Simulation summary

When CH2NH(a) → CH2N(a) + H(a) on the Ir(111) facet is calculated with rev-vdW-DF2 (remark: this method missed its lab check), the activation energy from the adsorbed reactant is 1.26 eV and the E_TS relative to the gas-phase reactant is -0.65 eV. We ran rev-vdW-DF2 on on Ru(10-15), the step BHOC(CH3)(CHC(CH3)(O))(a) → acac(a) + BH(a) (acac: acetylacetonate) (remark: this method missed its lab check) and found that its activation energy from the adsorbed reactant is 0.61 eV. When the Al(C2H5)Cl2* fragmentation step giving AlCl2* + C2H5* on a CoAl(110) slab with an Al/Co mixed termination is calculated with optB88-vdW//rev-vdW-DF2 (remark: the same calculation in rev-vdW-DF2 missed its lab check), the activation energy from the adsorbed reactant is 0.56 eV and the E_TS relative to the gas-phase reactant is -1.32 eV. We ran r2SCAN+rVV10//rev-vdW-DF2 on the reaction ring-C6* → chain-C6* on Si-terminated tetragonal WSi2(112) (chain-C6: a chain of bare carbon atoms, ring-C6: a ring of bare carbon atoms) (remark: the same calculation in rev-vdW-DF2 missed its lab check; the surface itself rearranges; a pose that displaces a surface atom is lower) and found that its activation energy from the adsorbed reactant is 1.17 eV.